DFT results

We ran HSE06+D3(BJ) on ordered AlP$_{0.75}$As$_{0.25}$ (11-20) (R3m) (7.9 Å film) and found that its ionization potential is 6.1 eV.

When KCsH$_2$F$_4$ (I422) (under +1.6% of biaxial strain in the (001) plane) is calculated with PBEsol, the lattice parameter a is 6.020 angstrom and the unit-cell parameter c is 7.241 angstrom.